Calculated properties

Ru [P63/mmc], jump of one solute Ag atom into a neighboring Ru vacancy, 2.64 Å jump with fractional vector 0.33, 0.67, 0.5 | PBEsol (remark: not checked against measurements) | forward hop barrier: 1.48 eV